| compound | space group | theory | remark | magnetic moment [Bohr magnetons per atom] |
|---|---|---|---|---|
| MgHg2CdS4 | I-42m, No. 121 | r²SCAN+rVV10 | - | 0.00 |
| Fe5Ga2Si | R-3m | GGA-PBEsol | - | 0.00 |
| LaGd2CuO6 | P-1, No. 2 | r²SCAN+U | - | 0.00 |
| Ge3Si13 | P1, No. 1 | r²SCAN | - | 0.00 |
| Ca4HfN4 | P-1, No. 2 | HSE | - | 0.00 |
| Sr3P4 | Fdd2 | HSE | - | 0.00 |
| Tb2H4Se | R-3m, No. 166 | r²SCAN | 4f moments left out | 0.00 |
| K2Mn3Br8 | R-3m, No. 166 | r²SCAN+U+rVV10 | the magnetic order is undecided | 1.15 |
| lutetium carbodiimide | R32, No. 155 | HSE | - | 0.00 |
| Hf2Pd3Hg | P4mm, No. 99 | r²SCAN | - | 0.00 |
| CuRuO4 | Pnc2 | HSE | - | 0.00 |
| Ge3Te4 | R-3m | r²SCAN+D4 | - | 0.00 |
| langasite | P3, No. 143 | r²SCAN | - | 0.00 |
| W4Mo | I4/m, No. 87 | r²SCAN | - | 0.00 |
| MgCd2S3 | Cmc2_1, No. 36 | r²SCANh | - | 0.00 |
| Ag6(PF6)F6 | R-3, No. 148 | r²SCAN | the magnetic order is undecided | 0.05 |